First-principles data

F on the O site next to a Zr vacancy defect in monoclinic ZrO2 in No. 14 (charge -3, on the O site with 3 Zr at 2.05 to 2.16 Å, atom: Zr with 6 O at 2.06 to 2.25 Å and 1 F at 2.18 Å, 2.2 Å from the defect) was studied in PBEsol ΔSCF on r2SCAN geometries (remark: such values missed their lab check, which had only other elements), where its Zr 3d core-level shift (CLS) referenced to the ideal bulk crystal equals -0.34 eV. A Zr vacancy defect in HfZrO4 in No. 7 (polar orthorhombic phase, Hf and Zr in alternate (001) planes, charge -4, atom: Zr with 7 O at 1.92 to 2.31 Å, 3.7 Å from the defect) was studied in HSE06 ΔSCF on r2SCAN geometries (remark: such values missed their lab check, which had only other elements), where its Zr 3d core-level shift (CLS) referenced to the ideal bulk crystal equals -0.88 eV. Within PBEsol ΔSCF on HSE06 geometries, a Zr atom (bonded to 7 O at 2.04 to 2.79 Å; 3.7 Å into the amorphous Hf0.5Zr0.5O2 from the interface) in a stack of Hf0.5Zr0.5O2 on SiO2 (both amorphous) (remark: atoms' shifts narrowly missed their lab check; one small model of the interface) is found to have an EB − ⟨EB⟩ for Zr 3d (average taken inside the amorphous Hf0.5Zr0.5O2) of 0.36 eV, an initial-state ΔBE(Zr 3d) vs. mean line in the a-Hf0.5Zr0.5O2 interior of 0.36 eV and an electronic relaxation contribution to the Zr 3d BE shift from the average over interior zirconium atoms of the amorphous Hf0.5Zr0.5O2 of 0.00 eV. A Zr atom (bonded to 6 O at 2.01 to 2.45 Å; 2.2 Å from the defect's centre; 2.8 Å into the amorphous ZrO2 from the interface) at an O vacancy (charge 0; 1.7 Å into the amorphous ZrO2 from the interface) in a stack of ZrO2 on Al2O3 (both amorphous) was studied in r2SCAN ΔSCF on HSE06 geometries (remark: atoms' shifts narrowly missed their lab check; one small model of the interface), where its ΔBE (Zr 3d, same atom, with defect minus without) equals -0.61 eV.